- tetragonal Bi2Ca4O in I4/mmm: r2SCAN+rVV10 electron effective mass for density of states calculations 0.32 m_0, m*_e along the lightest axis 0.19 m_0, electron effective mass in the heaviest direction 1.08 m_0, vertical energy gap from the conduction band edge to the next band up 0.42 eV, hole density-of-states effective mass 0.69 m_0, lowest hole effective mass in any crystal direction 0.31 m_0
- CrOBr in Pmmn: r2SCAN+U+rVV10 electron effective mass for density of states calculations 1.60 m_0, minimum interband spacing to the next-higher band over near-edge electron states 0.25 eV, m*_e along the lightest axis 1.06 m_0, electron effective mass in the heaviest direction 2.98 m_0, vertical energy gap from the conduction band edge to the next band up 0.53 eV, hole density-of-states effective mass 0.92 m_0
- monoclinic ThTe2I2 in C2/m: r2SCAN+rVV10 electron effective mass for density of states calculations 1.45 m_0, m*_e along the lightest axis 0.16 m_0, electron effective mass in the heaviest direction 3.58 m_0, vertical energy gap from the conduction band edge to the next band up 0.80 eV, hole density-of-states effective mass 4.22 m_0, lowest hole effective mass in any crystal direction 0.70 m_0
- orthorhombic Ga3AsS3 in Pmn21: r2SCAN electron effective mass for density of states calculations 0.23 m_0, m*_e along the lightest axis 0.18 m_0, electron effective mass in the heaviest direction 0.33 m_0, vertical energy gap from the conduction band edge to the next band up 0.60 eV, hole density-of-states effective mass 0.97 m_0, lowest hole effective mass in any crystal direction 0.13 m_0
- Ba2Mn2SbAsF2 in Pmma: r2SCAN electron effective mass for density of states calculations 3.59 m_0, m*_e along the lightest axis 1.81 m_0, electron effective mass in the heaviest direction 5.17 m_0, vertical energy gap from the conduction band edge to the next band up 0.00 eV, hole density-of-states effective mass 3.04 m_0, lowest hole effective mass in any crystal direction 0.45 m_0
- rhombohedral GeTe3I2 in R-3m: r2SCAN electron effective mass for density of states calculations 0.54 m_0, m*_e along the lightest axis 0.19 m_0, electron effective mass in the heaviest direction 0.99 m_0, vertical energy gap from the conduction band edge to the next band up 0.37 eV, hole density-of-states effective mass 3.89 m_0, lowest hole effective mass in any crystal direction 0.56 m_0
- monoclinic LiH2PO2 in C2/m: r2SCAN+D4 electron effective mass for density of states calculations 1.99 m_0, minimum interband spacing to the next-higher band over near-edge electron states 0.15 eV, m*_e along the lightest axis 0.52 m_0, electron effective mass in the heaviest direction 2.69 m_0, vertical energy gap from the conduction band edge to the next band up 1.14 eV, hole density-of-states effective mass 6.40 m_0
- monoclinic HfSe3 in P21/m: r2SCAN+D4 electron effective mass for density of states calculations 2.15 m_0, minimum interband spacing to the next-higher band over near-edge electron states 0.15 eV, m*_e along the lightest axis 0.14 m_0, electron effective mass in the heaviest direction 8.03 m_0, vertical energy gap from the conduction band edge to the next band up 0.29 eV, hole density-of-states effective mass 2.13 m_0
- rhombohedral Mo2BaTl2O8 in R-3m: r2SCAN electron effective mass for density of states calculations 7.60 m_0, m*_e along the lightest axis 2.52 m_0, electron effective mass in the heaviest direction 2.56 m_0, vertical energy gap from the conduction band edge to the next band up 0.20 eV, hole density-of-states effective mass 2.55 m_0, lowest hole effective mass in any crystal direction 1.09 m_0
- SiI2 in P-3m1: r2SCAN+rVV10 electron effective mass for density of states calculations 0.43 m_0, m*_e along the lightest axis 0.25 m_0, electron effective mass in the heaviest direction 1.66 m_0, vertical energy gap from the conduction band edge to the next band up 0.42 eV, hole density-of-states effective mass 4.70 m_0, lowest hole effective mass in any crystal direction 0.89 m_0
- SbSeI in P3m1: r2SCAN+rVV10 electron effective mass for density of states calculations 1.97 m_0, m*_e along the lightest axis 0.88 m_0, electron effective mass in the heaviest direction 1.32 m_0, vertical energy gap from the conduction band edge to the next band up 0.57 eV, hole density-of-states effective mass 3.79 m_0, lowest hole effective mass in any crystal direction 0.58 m_0
- CaGa2SiO6 in C2: r2SCAN electron effective mass for density of states calculations 0.39 m_0, m*_e along the lightest axis 0.37 m_0, electron effective mass in the heaviest direction 0.41 m_0, vertical energy gap from the conduction band edge to the next band up 3.07 eV, hole density-of-states effective mass 5.59 m_0, lowest hole effective mass in any crystal direction 4.19 m_0